- Mg2NiCu [Fm-3m]: DFT (r2SCAN) compression modulus 88 GPa
- tetragonal AlIn2NSb2 [I-4m2, no. 119]: PET-OMAD-S (machine-learned potential) (remark: doubtful: the cell is unstable against strain in DFT) Voigt–Reuss–Hill shear modulus 23.36 GPa, VRH-averaged elastic modulus E 62.42 GPa, C11 94.62 GPa, C12 46.07 GPa, C13 52.09 GPa, C33 82.63 GPa
- trigonal Ga3InPSb3 [P3m1, no. 156], -3% uniaxial strain along [1-100], other dimensions held: PET-OMAD-S (machine-learned potential) lowest zone-centre optic mode frequency (negative when imaginary) 26.40 cm^-1
- AgAl7 [P2/m]: MACE-MPA-0 (machine-learned potential) E_form 0.0 eV per atom
- rhombohedral Ba2KO6At [R-3, no. 148]: DFT-PBEsol E_form -1.7 eV per atom
- trigonal CuCo2Ti3 [P-3m1, no. 164]: PBEsol+SOC electronic density of states near the Fermi level (within about 0.2 eV) 1.064 states/eV per atom, highest spin moment of any atom 0.651 μ_B, largest single-atom μ_orb (magnitude) 0.029 μ_B
- rhombohedral HgNa3F6 [R3, no. 146], at 16 GPa: r2SCAN+D3(BJ)-ATM (remark: doubtful: a missing or small moment may come from starting with too little spin, or none) theoretical E_gap 0.0 eV
- monoclinic TiTaSi4 [Cm, no. 8]: MS2 (remark: doubtful: it includes the strain energy of another functional's geometry) E_form 0.0 eV per atom
- W3V [Cmmm]: DFT (r2SCAN) (remark: without LO-TO splitting) highest Γ-point phonon frequency 272 cm^-1
- ZrFe3Co2 [Imm2]: DFT (r2SCAN) electronic density of states near the Fermi level (within about 0.4 eV) 0.782 states/eV per atom, spin polarization near the Fermi level -49.58 %, Γ-point frequency of the computational cell's topmost phonon branch 379.8 cm^-1, highest spin moment of any atom 3.129 μ_B
- cubic VSi2 (vanadium disilicide) [Fm-3m, no. 225]: RPA@r2SCAN E_form 0.4 eV per atom [measured: VSi2 (P6222): formation enthalpy = -30 kcal/mol (298 K)]
- orthorhombic Al3Cu4 [Immm, no. 71]: PET-OMat-S (machine-learned potential) lowest zone-centre optic mode frequency (negative when imaginary) 105.0 cm^-1